Crystal & Symmetry & Theory & Remark & Formation energy referenced to the Cmcm phases of YGa and YAu [meV atom⁻¹] \\
\hline
monoclinic Y$_4$Ga$_3$Au & Cm, monoclinic & PET-OMAD-S (machine-learned potential) & doubtful: the cell and its end members may not have kept one structure & 25.30 \\